DFT results

r2SCAN predicts that BaCu$_2$O$_2$ [#141] has a calculated Kane energy E$_P$ of the lowest direct interband transition of 0.00 eV.

r2SCAN predicts that Sr$_2$La$_3$N$_3$H$_4$ [#139] has a calculated Kane energy E$_P$ of the lowest direct interband transition of 1.30 eV.

r2SCAN+rVV10 predicts that K$_3$Cu$_2$AuAs$_2$ [#12] has a calculated Kane energy E$_P$ of the lowest direct interband transition of 1.32 eV.

r2SCAN+rVV10 gives 2H-CuAlO2 [P63/mmc] a calculated Kane energy E$_P$ of the lowest direct interband transition of 2.17 eV.

r2SCAN gives alpha-germanium selenide a calculated Kane energy E$_P$ of the lowest direct interband transition of 0.02 eV.

r2SCAN predicts that SbPSe3 [P3] (gap: HSE06, wavelength: 589, thickness: 50) has a calculated Kane energy E$_P$ of the lowest direct interband transition of 0.22 eV.

r2SCAN+rVV10 gives KSnAs [#186] a calculated Kane energy E$_P$ of the lowest direct interband transition of 1.75 eV and a calculated energy of the absorption threshold above the fundamental gap of 0.51 eV.

r2SCAN+rVV10 predicts that Na$_4$SrP$_2$ [#166] has a calculated Kane energy E$_P$ of the lowest direct interband transition of 3.36 eV and a calculated energy of the absorption threshold above the fundamental gap of 0.08 eV.

r2SCAN predicts that boron sulfide-I has a calculated Kane energy E$_P$ of the lowest direct interband transition of 0.00 eV.

r2SCAN predicts that SrBr$_2$O$_4$ [#70] (gap: HSE06, wavelength: 589, thickness: 500) has a calculated Kane energy E$_P$ of the lowest direct interband transition of 0.00 eV.

r2SCAN gives Cd3Ga4MoO12 [Ia-3] a calculated Kane energy E$_P$ of the lowest direct interband transition of 0.00 eV.

r2SCAN+D4 gives (POBr3)(Br2)3 [P63] a calculated Kane energy E$_P$ of the lowest direct interband transition of 0.00 eV.

r2SCAN+rVV10 predicts that Li4Mg2ON2 [R3m] has a calculated Kane energy E$_P$ of the lowest direct interband transition of 0.88 eV.

r2SCAN+rVV10 gives beta-AgI [P63mc] a calculated Kane energy E$_P$ of the lowest direct interband transition of 3.86 eV.

r2SCAN predicts that Na$_2$Lu$_2$B$_2$TeO$_{10}$ [#14] has a calculated Kane energy E$_P$ of the lowest direct interband transition of 0.00 eV.

r2SCAN gives Li$_2$CaTi$_2$N$_4$ [#142] a calculated Kane energy E$_P$ of the lowest direct interband transition of 0.09 eV.

r2SCAN gives Ca3BiSb [R-3] a calculated Kane energy E$_P$ of the lowest direct interband transition of 2.99 eV and a calculated energy of the absorption threshold above the fundamental gap of 0.12 eV.

r2SCAN+rVV10 predicts that TeI [C2/m] has a calculated Kane energy E$_P$ of the lowest direct interband transition of 0.00 eV.

r2SCAN+rVV10 predicts that HgInGaSe$_2$ [#31] has a calculated Kane energy E$_P$ of the lowest direct interband transition of 2.27 eV.

r2SCAN predicts that Cs$_3$In$_5$Ga$_4$ [#119] has a calculated Kane energy E$_P$ of the lowest direct interband transition of 1.90 eV and a calculated energy of the absorption threshold above the fundamental gap of 0.20 eV.

r2SCAN+rVV10 predicts that Cd$_2$PCl$_2$ [#14] has a calculated Kane energy E$_P$ of the lowest direct interband transition of 0.00 eV.

r2SCAN gives InSiTe3 [R-3] a calculated Kane energy E$_P$ of the lowest direct interband transition of 0.09 eV.

r2SCAN+rVV10 predicts that KNbO2F2 [P21/m] (gap: HSE06, wavelength: 589, thickness: 500) has a calculated Kane energy E$_P$ of the lowest direct interband transition of 0.00 eV.

r2SCAN+rVV10 gives SbSI (antimony sulfoiodide) [#12] a calculated Kane energy E$_P$ of the lowest direct interband transition of 2.55 eV and a calculated energy of the absorption threshold above the fundamental gap of 0.22 eV.